| Crystal | System | Theory | Remark | ⁶⁷Zn NQCC (C_Q) [MHz] |
|---|---|---|---|---|
| a-InGaZnO4 (cooling rate 270 K/ps) | Zn atom (bonded to 5 O at 1.98 to 2.43 Å), undefected host, quenched structure no. 8 | LAK on r2SCAN geometries | such values missed their lab check; a learned potential made the glass | 21.6 |